Computed values

Nb diffusion along the Σ17 (530)[001] symmetric tilt grain boundary in bcc Mo; RPBE (remark: the same calculation in r2SCAN missed its lab check; may depend on the cell's width); migration energy of the Nb interstitial or interstitialcy along [3$\bar{5}$0]: 1.91 eV